Simulation summary

Within r2SCAN+rVV10, glassy Nb0.58Zr0.18Te0.24O2.29 (remark: a learned potential made the glass) is found to have an amorphous limit of thermal conductivity (Cahill–Pohl) at 300 K of 0.80 W/mK, a high-temperature limit of the Cahill-Pohl minimum thermal conductivity of 0.87 W/mK, a longitudinal wave velocity of 4.38 km s⁻¹ and a transverse elastic wave velocity of 2.42 km s⁻¹. Within DFT-r2SCAN, melt-quenched amorphous Mg0.7Cu0.24Ag0.06 (remark: a learned potential made the glass; this method failed its lab check) is found to have a thermal conductivity at 300 K of 10.6 W/mK, a κel(300 K) of 10.0 W/mK and a lattice thermal conductivity κL at 300 K of 0.56 W/mK. Within r2SCAN with HSE06's shift, glassy Si–B–C (7 at.% Si, 53 at.% B and 40 at.% C, ρ = 2.475 g/cm³) (remark: a learned potential made the glass; this method failed a lab check: refractive index) is found to have a refractive index at 633 nm of 3.138. glassy SiMgOxNy (Si:Mg = 79:21, O:N = 80:20) was studied in DFT-HSE06 (remark: a learned potential made the glass), where its theoretical band gap including tail states equals 4.565 eV. glassy Zr0.83Lu0.17O1.915 was studied in r2SCAN with HSE06's shift (remark: a learned potential made the glass), where its theoretical Tauc-plot optical bandgap equals 5.123 eV and its refractive index at 633 nm equals 2.150. amorphous C73Si27 at 2.755 g/cm³ was studied in r2SCAN+rVV10 (remark: a learned potential made the glass), where its modulus of elasticity in tension equals 283.705 GPa, its mean nearest-neighbour bond distance equals 1.737 Å, its formation energy per atom equals 0.522 eV per atom and its hydrostatic pressure P equals 1.586 GPa. Within r2SCAN with HSE06's shift, glassy Si0.07As0.13Te0.8 (remark: a learned potential made the glass) is found to have a refractive index at 1550 nm of 4.404. amorphous Si62Al26Li12 oxide was studied in r2SCAN+rVV10 (remark: a learned potential made the glass), where its density equals 2.42 g/cm³. Within r2SCAN+rVV10, glassy La0.54Ti0.46O1.73 (remark: a learned potential made the glass) is found to have an amorphous limit of thermal conductivity (Cahill–Pohl) at 300 K of 0.86 W/mK, a high-temperature limit of the Cahill-Pohl minimum thermal conductivity of 0.95 W/mK, a longitudinal wave velocity of 5.00 km s⁻¹ and a transverse elastic wave velocity of 2.53 km s⁻¹. Within DFT-r2SCAN, glassy In0.77Ga0.14Zr0.09O1.545 (remark: a learned potential made the glass) is found to have a static dielectric constant of 16.331. glassy HfLaScOxNy (Hf:La:Sc = 51:29:20, O:N = 81:19) was studied in r2SCAN+rVV10 (remark: a learned potential made the glass; this method failed its lab check; its conductivities tend to be low), where its AF thermal conductivity at 600 K equals 0.885 W/mK. Within r2SCAN+rVV10, Hf₁₇.₇Ta₁₃.₄O₆₈.₉ glass (remark: a learned potential made the glass; this method failed its lab check; its conductivities tend to be low) is found to have an AF thermal conductivity at 300 K of 0.728 W/mK and a thermal diffusivity α at 300 K of 0.310 mm²/s. Within r2SCAN+rVV10, glassy SiCaOxNy (Si:Ca = 58:42, O:N = 82:18) (remark: a learned potential made the glass; this method failed its lab check; its conductivities tend to be low) is found to have an AF thermal conductivity at 300 K of 0.875 W/mK and a thermal diffusivity α at 300 K of 0.428 mm²/s. glassy Si-C (10 at.% C, balance Si, ρ = 2.368 g/cm³) was studied in r2SCAN+rVV10 (remark: a learned potential made the glass), where its mean Born charge of C equals -3.23 e and its mean Born charge of Si equals 0.36 e. A Ru_Nb center in glassy Nb–O (28.6 at.% Nb and 71.4 at.% O) (mean over sites) was studied in DFT-HSE06 (remark: this method failed its lab check; a learned potential made the glass), where its donor level (0/+) above Ev equals 1.84 eV, its donor level (0/+) below Ec equals 2.47 eV, its acceptor level (−/0) above Ev equals 2.60 eV, its acceptor level (−/0) below Ec equals 1.71 eV, its double acceptor level (2−/−) above Ev equals 3.15 eV and its double acceptor level (2−/−) below Ec equals 1.16 eV. glassy AlSiOxNy (Al:Si = 70:30, O:N = 68:32) was studied in r2SCAN+rVV10 (remark: a learned potential made the glass), where its constant-volume specific heat (harmonic approximation, 500 K) equals 0.996 J/g·K and its constant-volume specific heat (harmonic approximation, 600 K) equals 1.06 J/g·K.